Calculated properties

Crystal, Case, Theory, Remark, Result
Mn segregant at the O-terminated Ir(111)/SiO₂(0001) coincidence interface (SiO₂ as α-quartz), "substituting on the most compressed Ir site, one solute atom per 0.83 nm², matched at 13:4 surface cells, rotated by 13.9°, SiO₂ strained by -0.4% and -0.4%", r2SCAN, "not checked against measurements; an idealized interface, with no sites tried inside the SiO2; the partner has distorted; a lower, rearranged form isn't counted", segregation energy from a substitutional site in bulk Ir (negative if bound) -0.50 eV
cobalt solute at the Σ11[11̄0](113) symmetrical tilt grain boundary in face-centered cubic iridium, area per solute atom of 0.86 nm², r2SCAN, this method missed its lab check, segregation energy from a substitutional site in bulk Ir (negative if bound) (most stable site) -0.12 eV
"F at the Ir/β-Si₃N₄ coincidence phase boundary, (111) plane of Ir against (0001) plane of β-Si₃N₄", "solute coverage 1 atom per 1.60 nm², 25:3 coincidence cell, 30° rotation, Si₃N₄ strained 3.2% and 3.2%", r2SCAN, "not checked against measurements; an idealized interface, with no sites tried inside the Si3N4", segregation energy from a substitutional site in bulk Ir (negative if bound) (most stable site) -4.21 eV
O at the coincidence-site interface joining Ir(111) to TiN(001), "substituting on the most compressed Ir site, one solute atom per 1.02 nm², matched at 16:11 surface cells, rotated by 4.3°, TiN strained by 3.6% and 0.3%", r2SCAN, "not checked against measurements; an idealized interface, with no sites tried inside the TiN; the solute relaxes over 1 Å off that site", segregation energy from a substitutional site in bulk Ir (negative if bound) -0.96 eV
Si at the coincidence interface of Ir(111) with Si-terminated 3C-SiC(111), "solute on the most open Ir site, one per 0.77 nm², 4:3 cell match, 30° rotation, SiC strain 1.9% and 1.9%", r2SCAN, "not checked against measurements; an idealized interface, with no sites tried inside the SiC", segregation energy from a substitutional site in bulk Ir (negative if bound) -0.68 eV
F at the Ir(111)/α-Al₂O₃(0001) coincidence interface with Al-terminated α-Al₂O₃, "solute coverage 1 atom per 0.77 nm², 3:1 coincidence cell, 30° rotation, Al₂O₃ strained -1.1% and -1.1%", r2SCAN, "not checked against measurements; an idealized interface, with no sites tried inside the Al2O3; the cell's two interfaces act on each other across the thin layer", segregation energy from a substitutional site in bulk Ir (negative if bound) (most stable site) -2.19 eV
Th at the coincidence interface of Ir(111) with N-terminated wurtzite AlN(000-1), "one solute atom per 0.77 nm², matched at 4:3 surface cells, rotated by 30°, AlN strained by 1% and 1%", r2SCAN, "not checked against measurements; an idealized interface, with no sites tried inside the AlN", segregation energy from a substitutional site in bulk Ir (negative if bound) (most stable site) -4.16 eV
interfacial F in the Ir(111)/bcc-Ta(110) coincidence-lattice supercell, "1 solute per 0.77 nm², 6:5 surface unit cell match, twist angle 19.5°, Ta strain 0.8% and -1.3%", PBEsol, "not checked against measurements; an idealized interface, with no sites tried inside the Ta", segregation energy from a substitutional site in bulk Ir (negative if bound) (most stable site) -3.43 eV
thorium segregated at the Ir(111)∥Ti(0001) coincidence interface, "substituting on the most compressed Ir site, one solute atom per 1.02 nm², matched at 16:13 surface cells, rotated by 13.9°, Ti strained by 2.7% and 2.7%", r2SCAN, "not checked against measurements; an idealized interface, with no sites tried inside the Ti; the interface's composition is only metastable; a lower structure may exist", segregation energy from a substitutional site in bulk Ir (negative if bound) -0.36 eV